DFT results

According to GGA-PBEsol, the (010) surface of TaFeGe in Pnma (7.6 Å film) has an average nearest-neighbour interatomic distance of 2.411 Å, a slab thickness between the outermost nuclei of 6.315 Å and a shortest nearest-neighbor distance of 2.309 Å.

At the r²SCAN level, the (110) surface of Pt2AuZn3 in P4/mmm (8.0 Å film) shows an average nearest-neighbour interatomic distance of 2.632 Å, a slab thickness between the outermost nuclei of 6.332 Å and a shortest nearest-neighbor distance of 2.557 Å.

According to GGA-PBEsol, the (100) surface of UCuBi2 in P4/nmm, tetragonal (6.8 Å film) (remark: not the ground state) has an average nearest-neighbour interatomic distance of 2.898 Å, a slab thickness between the outermost nuclei of 4.803 Å and a shortest nearest-neighbor distance of 2.670 Å.

According to HSE, the (100) surface of YInGaN3 in P21, monoclinic (10.6 Å film) has an average nearest-neighbour interatomic distance of 1.986 Å, a slab thickness between the outermost nuclei of 9.080 Å and a shortest nearest-neighbor distance of 1.835 Å.

According to GGA-PBEsol, a (110) slab of Co2ZnSi (about 11 Å thick (on the ordered crystal's own axes), with Ni for the outermost Co) has an average nearest-neighbour interatomic distance of 2.352 Å, a vertical height h between the lowest and highest atoms of 9.778 Å and a distance from a substituted site to the nearest host atom in the film of 2.273 Å.

At the r²SCAN level, the (001) surface of Ba2TaS2Se2 in I4/mmm, tetragonal (16.1 Å film) shows an average nearest-neighbour interatomic distance of 2.731 Å, a slab thickness between the outermost nuclei of 13.62 Å and a shortest nearest-neighbor distance of 2.409 Å.

According to HSE, the (100) surface of Cs4Cl3Br in I4/mmm (10.5 Å film) has an average nearest-neighbour interatomic distance of 3.500 Å, a slab thickness between the outermost nuclei of 7.274 Å and a shortest nearest-neighbor distance of 3.470 Å.

At the r²SCAN level, the (11-20) surface of TaSi2C3 in P3m1, trigonal (4.2 Å film) shows an average nearest-neighbour interatomic distance of 1.768 Å, a slab thickness between the outermost nuclei of 3.126 Å and a shortest nearest-neighbor distance of 1.369 Å.